{"compound": "β-Cr2P2O7", "method": "r2SCAN+U", "mean Bader atomic volume of chromium [Å³]": 11.6, "mean Bader atomic volume of phosphorus [Å³]": 2.7, "mean Bader atomic volume of oxygen [Å³]": 14.4}
{"compound": "Sr2AuZn4Ga3", "space_group": "P-4m2", "method": "r2SCAN", "mean Bader atomic volume of strontium [Å³]": 19.1, "mean Bader atomic volume of gold [Å³]": 26.2, "mean Bader atomic volume of zinc [Å³]": 18.5, "mean Bader atomic volume of gallium [Å³]": 22.1}
{"compound": "rhombohedral Zn2BiCsCl8", "space_group": "No. 148", "method": "r2SCAN+rVV10", "mean Bader atomic volume of cesium [Å³]": 37.1, "mean Bader atomic volume of bismuth [Å³]": 20.3, "mean Bader atomic volume of zinc [Å³]": 12.6, "mean Bader atomic volume of chlorine [Å³]": 30.8}
{"compound": "C15H13N3O2", "space_group": "P-1", "method": "r2SCAN+rVV10", "mean Bader atomic volume of carbon [Å³]": 9.5, "mean Bader atomic volume of hydrogen [Å³]": 6.5, "mean Bader atomic volume of oxygen [Å³]": 14.5, "mean Bader atomic volume of nitrogen [Å³]": 13.6}
{"compound": "monoclinic Co3Ho2Si5", "space_group": "No. 15", "method": "r2SCAN", "mean Bader atomic volume of holmium [Å³]": 14.5, "mean Bader atomic volume of cobalt [Å³]": 13.9, "mean Bader atomic volume of silicon [Å³]": 14.8}
{"compound": "monoclinic Tl3BSe2S", "space_group": "No. 11", "method": "r2SCAN+rVV10", "mean Bader atomic volume of thallium [Å³]": 29.9, "mean Bader atomic volume of boron [Å³]": 6.2, "mean Bader atomic volume of selenium [Å³]": 30.0, "mean Bader atomic volume of sulfur [Å³]": 29.3}
{"compound": "hexagonal Y10Ge3Sb3", "space_group": "No. 189", "method": "r2SCAN", "mean Bader atomic volume of yttrium [Å³]": 19.5, "mean Bader atomic volume of germanium [Å³]": 35.9, "mean Bader atomic volume of antimony [Å³]": 39.0}
{"compound": "Sc2Pd2Ge3", "space_group": "Cmcm", "method": "r2SCAN", "mean Bader atomic volume of scandium [Å³]": 12.0, "mean Bader atomic volume of palladium [Å³]": 18.8, "mean Bader atomic volume of germanium [Å³]": 20.4}
{"compound": "K7LiSi8", "space_group": "Pa-3", "method": "r2SCAN", "mean Bader atomic volume of potassium [Å³]": 24.5, "mean Bader atomic volume of lithium [Å³]": 3.9, "mean Bader atomic volume of silicon [Å³]": 39.0}
{"compound": "monoclinic ULi2KCl6", "space_group": "No. 15", "method": "r2SCAN+U", "mean Bader atomic volume of potassium [Å³]": 21.6, "mean Bader atomic volume of lithium [Å³]": 3.8, "mean Bader atomic volume of uranium [Å³]": 22.4, "mean Bader atomic volume of chlorine [Å³]": 37.6}
{"compound": "trigonal Sc2Te3", "space_group": "No. 163", "method": "r2SCAN+rVV10", "mean Bader atomic volume of scandium [Å³]": 11.7, "mean Bader atomic volume of tellurium [Å³]": 42.1}
{"compound": "rhombohedral CaFe2Sb2P6O24", "space_group": "No. 148", "method": "r2SCAN+U", "mean Bader atomic volume of calcium [Å³]": 13.0, "mean Bader atomic volume of iron [Å³]": 7.5, "mean Bader atomic volume of antimony [Å³]": 8.5, "mean Bader atomic volume of phosphorus [Å³]": 2.8, "mean Bader atomic volume of oxygen [Å³]": 15.4}
{"compound": "cubic Au7Mn", "space_group": "No. 225", "method": "r2SCAN", "mean Bader atomic volume of manganese [Å³]": 11.6, "mean Bader atomic volume of gold [Å³]": 18.2}
{"compound": "hexagonal BaGaBO3F2", "space_group": "No. 176", "method": "r2SCAN", "mean Bader atomic volume of barium [Å³]": 22.7, "mean Bader atomic volume of gallium [Å³]": 7.5, "mean Bader atomic volume of boron [Å³]": 1.4, "mean Bader atomic volume of oxygen [Å³]": 13.7, "mean Bader atomic volume of fluorine [Å³]": 13.3}
{"compound": "triclinic Np2AgK2Se6", "space_group": "No. 2", "method": "r2SCAN+rVV10", "mean Bader atomic volume of potassium [Å³]": 22.1, "mean Bader atomic volume of silver [Å³]": 20.0, "mean Bader atomic volume of neptunium [Å³]": 20.0, "mean Bader atomic volume of selenium [Å³]": 36.9}
{"compound": "orthorhombic Rh8SbTe2", "space_group": "No. 71", "method": "r2SCAN", "mean Bader atomic volume of rhodium [Å³]": 15.6, "mean Bader atomic volume of antimony [Å³]": 15.5, "mean Bader atomic volume of tellurium [Å³]": 18.5}
{"compound": "orthorhombic PuCuTlSe3", "space_group": "No. 63", "method": "r2SCAN+rVV10", "mean Bader atomic volume of thallium [Å³]": 29.4, "mean Bader atomic volume of copper [Å³]": 14.1, "mean Bader atomic volume of plutonium [Å³]": 19.6, "mean Bader atomic volume of selenium [Å³]": 30.3}
{"compound": "orthorhombic AuPdRhTi", "space_group": "No. 47", "method": "r2SCAN", "mean Bader atomic volume of titanium [Å³]": 9.5, "mean Bader atomic volume of rhodium [Å³]": 16.6, "mean Bader atomic volume of palladium [Å³]": 15.9, "mean Bader atomic volume of gold [Å³]": 18.2}
{"compound": "K4Np3VTe8", "space_group": "R-3m", "method": "r2SCAN+rVV10", "mean Bader atomic volume of potassium [Å³]": 22.4, "mean Bader atomic volume of neptunium [Å³]": 23.5, "mean Bader atomic volume of vanadium [Å³]": 14.8, "mean Bader atomic volume of tellurium [Å³]": 48.0}
{"compound": "ZrRhIn2", "space_group": "I4/mmm", "method": "r2SCAN", "mean Bader atomic volume of zirconium [Å³]": 15.1, "mean Bader atomic volume of rhodium [Å³]": 19.8, "mean Bader atomic volume of indium [Å³]": 21.8}
{"compound": "monoclinic Zn3Pd4Zr2", "space_group": "No. 12", "method": "r2SCAN", "mean Bader atomic volume of zirconium [Å³]": 13.3, "mean Bader atomic volume of palladium [Å³]": 18.7, "mean Bader atomic volume of zinc [Å³]": 13.7}
{"compound": "monoclinic Bi2Ag2Na3Rb", "space_group": "No. 6", "method": "r2SCAN+rVV10", "mean Bader atomic volume of rubidium [Å³]": 28.3, "mean Bader atomic volume of sodium [Å³]": 11.9, "mean Bader atomic volume of silver [Å³]": 31.9, "mean Bader atomic volume of bismuth [Å³]": 56.2}
{"compound": "triclinic Ni5Se4O12Br2", "space_group": "No. 2", "method": "r2SCAN+U", "mean Bader atomic volume of nickel [Å³]": 9.9, "mean Bader atomic volume of selenium [Å³]": 16.2, "mean Bader atomic volume of bromine [Å³]": 35.3, "mean Bader atomic volume of oxygen [Å³]": 12.8}
{"compound": "orthorhombic InRb2CsP2", "space_group": "No. 72", "method": "r2SCAN+rVV10", "mean Bader atomic volume of cesium [Å³]": 38.1, "mean Bader atomic volume of rubidium [Å³]": 32.6, "mean Bader atomic volume of indium [Å³]": 21.0, "mean Bader atomic volume of phosphorus [Å³]": 42.5}
{"compound": "monoclinic MnTlF4", "space_group": "No. 15", "method": "r2SCAN+U", "mean Bader atomic volume of thallium [Å³]": 27.3, "mean Bader atomic volume of manganese [Å³]": 7.7, "mean Bader atomic volume of fluorine [Å³]": 13.9}
{"compound": "BaGa2Sn2", "space_group": "I4/mmm", "method": "r2SCAN", "mean Bader atomic volume of barium [Å³]": 29.0, "mean Bader atomic volume of gallium [Å³]": 24.0, "mean Bader atomic volume of tin [Å³]": 30.7}
{"compound": "Cs2Ag2TiS4", "space_group": "P42/mcm", "method": "r2SCAN+rVV10", "mean Bader atomic volume of cesium [Å³]": 35.5, "mean Bader atomic volume of silver [Å³]": 21.8, "mean Bader atomic volume of titanium [Å³]": 9.8, "mean Bader atomic volume of sulfur [Å³]": 30.2}
{"compound": "monoclinic Pt6Ge5", "space_group": "No. 11", "method": "r2SCAN", "mean Bader atomic volume of platinum [Å³]": 19.3, "mean Bader atomic volume of germanium [Å³]": 13.3}
{"compound": "C18H10Cl2O2S2", "space_group": "P-1", "method": "r2SCAN+rVV10", "mean Bader atomic volume of carbon [Å³]": 9.3, "mean Bader atomic volume of hydrogen [Å³]": 6.1, "mean Bader atomic volume of oxygen [Å³]": 17.1, "mean Bader atomic volume of sulfur [Å³]": 23.6, "mean Bader atomic volume of chlorine [Å³]": 28.8}
{"compound": "orthorhombic ZnMg2Y", "space_group": "No. 63", "method": "r2SCAN", "mean Bader atomic volume of yttrium [Å³]": 20.5, "mean Bader atomic volume of magnesium [Å³]": 13.4, "mean Bader atomic volume of zinc [Å³]": 42.8}
{"compound": "rhombohedral Ta2O11Se2", "space_group": "No. 166", "method": "r2SCAN+rVV10", "mean Bader atomic volume of tantalum [Å³]": 9.0, "mean Bader atomic volume of selenium [Å³]": 7.7, "mean Bader atomic volume of oxygen [Å³]": 15.9}
{"compound": "CsRbI2", "space_group": "P4/mmm", "method": "r2SCAN+rVV10", "mean Bader atomic volume of cesium [Å³]": 38.6, "mean Bader atomic volume of rubidium [Å³]": 30.0, "mean Bader atomic volume of iodine [Å³]": 54.0}